Q: What does r2SCAN-D4//PBE0-D3(BJ) give for the gas-phase reaction ZrBr(NMe2)3 → Zr(NMe2)3 + Br (remark: not checked against measurements)?
A: The BDE_298 is 461.7 kJ mol⁻¹.

Task: estimate the ωB97M-V//PBE0-D3(BJ) result for the gas-phase reaction HfCl4(PMe3) → HfCl4 + PMe3 (remark: not checked against measurements).
Answer: BDE_298 98.9 kJ mol⁻¹, reaction Gibbs energy, ΔrG, at T = 298 K and p = 1 bar 52 kJ mol⁻¹, reaction Gibbs energy, ΔrG, at T = 500 K and p = 1 bar 18 kJ mol⁻¹ and reaction Gibbs energy, ΔrG, at T = 700 K and p = 1 bar -16 kJ mol⁻¹

Task: estimate the CCSD(T)//PBE0-D3(BJ) result for the gas-phase reaction MnCp(CO)2(CNMe) → MnCp(CO)(CNMe) + CO (CNMe: methyl isocyanide).
Answer: BDE_298 214.4 kJ mol⁻¹

Task: estimate the CCSD(T)//PBE0-D3(BJ) result for the gas-phase reaction Si(OMe)3(iPr-amd) → Si(OMe)3 + iPr-amd (iPr-amd: N,N'-diisopropylacetamidinato) (remark: not checked against measurements).
Answer: BDE_298 428.2 kJ mol⁻¹

Task: estimate the r2SCAN-D4//PBE0-D3(BJ) result for the gas-phase reaction AlEt3(NHMe2) → AlEt3 + HNMe2 (remark: this method missed its lab check).
Answer: BDE_298 117.6 kJ mol⁻¹

Q: What does r2SCAN-D4//PBE0-D3(BJ) give for the gas-phase reaction SBr → S + Br (remark: not checked against measurements)?
A: The BDE_298 is 259.4 kJ mol⁻¹.

Task: estimate the r2SCAN-D4//PBE0-D3(BJ) result for the gas-phase reaction VCl3(NHtBu) → VCl3 + NHtBu (remark: not checked against measurements).
Answer: BDE_298 301.5 kJ mol⁻¹

Task: estimate the CCSD(T)//PBE0-D3(BJ) result for the gas-phase reaction SbH2Cl → SbH2 + Cl.
Answer: BDE_298 307.1 kJ mol⁻¹

Task: estimate the CCSD(T)//PBE0-D3(BJ) result for the gas-phase reaction HfCl3(NCO) → HfCl3 + NCO (remark: not checked against measurements).
Answer: BDE_298 519.6 kJ mol⁻¹

Task: estimate the CCSD(T)//PBE0-D3(BJ) result for the gas-phase reaction FeCpI(CO)2 → FeCpI(CO) + CO (remark: a ground state's spin is unsure; a large T1 diagnostic).
Answer: BDE_298 152.9 kJ mol⁻¹

Task: estimate the r2SCAN-D4//PBE0-D3(BJ) result for the gas-phase reaction TeMe(vinyl) → TeMe + vinyl (remark: not checked against measurements; spin-orbit coupling is treated only roughly).
Answer: BDE_298 243.5 kJ mol⁻¹

Task: estimate the ωB97M-V//PBE0-D3(BJ) result for the gas-phase reaction MnCp(CO)2(PF3) → MnCp(CO)2 + PF3 (remark: this method missed its lab check; unsure, as CCSD(T) disagrees; a ground state's spin is unsure).
Answer: BDE_298 179.2 kJ mol⁻¹, reaction Gibbs energy, ΔrG, at T = 298 K and p = 1 bar 118 kJ mol⁻¹, reaction Gibbs energy, ΔrG, at T = 500 K and p = 1 bar 75 kJ mol⁻¹ and reaction Gibbs energy, ΔrG, at T = 700 K and p = 1 bar 33 kJ mol⁻¹

Q: What does r2SCAN-D4//PBE0-D3(BJ) give for the gas-phase reaction HfEt(NMe2)3 → Hf(NMe2)3 + Et (remark: not checked against measurements)?
A: The BDE_298 is 281.0 kJ mol⁻¹.

Q: What does ωB97M(2)//PBE0-D3(BJ) give for the gas-phase reaction MoCl5(OtBu) → MoCl5 + OtBu (remark: not checked against measurements)?
A: The BDE_298 is 223.4 kJ mol⁻¹.

Task: estimate the ωB97M(2)//PBE0-D3(BJ) result for the gas-phase reaction InH2(OMe) → InH(OMe) + H (remark: not checked against measurements).
Answer: BDE_298 293.2 kJ mol⁻¹

Q: What does CCSD(T)//PBE0-D3(BJ) give for the gas-phase reaction HfCp(NMe2)3 → HfCp(NMe2)2 + NMe2 (remark: not checked against measurements)?
A: The BDE_298 is 381.8 kJ mol⁻¹.

Q: What does ωB97M-V//PBE0-D3(BJ) give for the gas-phase reaction ZrF4(CO) → ZrF4 + CO (remark: not checked against measurements)?
A: The BDE_298 is 25.8 kJ mol⁻¹, the reaction Gibbs energy, ΔrG, at T = 298 K and p = 1 bar is -10 kJ mol⁻¹, the reaction Gibbs energy, ΔrG, at T = 500 K and p = 1 bar is -36 kJ mol⁻¹ and the reaction Gibbs energy, ΔrG, at T = 700 K and p = 1 bar is -62 kJ mol⁻¹.

Q: What does r2SCAN-D4//PBE0-D3(BJ) give for the gas-phase reaction AuMe(N2) → AuMe + N2 (remark: this method missed its lab check)?
A: The BDE_298 is 70.3 kJ mol⁻¹.

Task: estimate the ωB97M(2)//PBE0-D3(BJ) result for the gas-phase reaction BCl2(OMe) → BCl(OMe) + Cl (remark: not checked against measurements).
Answer: BDE_298 504.3 kJ mol⁻¹

Task: estimate the r2SCAN-D4//PBE0-D3(BJ) result for the gas-phase reaction In(iBu)3 → In(iBu)2 + iBu (remark: not checked against measurements).
Answer: BDE_298 220.7 kJ mol⁻¹

Q: What does CCSD(T)//PBE0-D3(BJ) give for the gas-phase reaction CoCl2 → CoCl + Cl (remark: a large T1 diagnostic)?
A: The BDE_298 is 427.7 kJ mol⁻¹.

Task: estimate the PBE0-D3(BJ) result for the gas-phase reaction Cu(nacnac)(NH3) → Cu(nacnac) + NH3 (nacnac: N,N'-dimethyl-2,4-pentanediiminato) (remark: this method missed its lab check).
Answer: BDE_298 70.1 kJ mol⁻¹ and reaction entropy at 298 K and 1 bar 113 J/(mol K)

Task: estimate the PBE0-D3(BJ) result for the gas-phase reaction Si(GeH3)Cl3 → SiCl3 + GeH3.
Answer: BDE_298 299.2 kJ mol⁻¹ and reaction entropy at 298 K and 1 bar 165 J/(mol K)

Task: estimate the ωB97M(2)//PBE0-D3(BJ) result for the gas-phase reaction AuCl(PEt3) → AuCl + PEt3 (remark: this method missed its lab check).
Answer: BDE_298 309.8 kJ mol⁻¹